DFT results

When neutral antisite Te on the Se sublattice (site 4 of 4) in Pt3 S1 Se4 Te1 (P3m1) (36-site supercell, all Δμ = 0 relative to the elemental phases) is calculated with DFT-r2SCAN (remark: doubtful: it includes the strain energy of another functional's geometry), the defect formation energy is 0.1 eV. We ran MACE-MPA-0+D3(BJ) (machine-learned potential) on ordered Cd0.25Hg0.75S0.5Te0.5 (R3m) and found that its energy of formation is -0.2 eV/atom.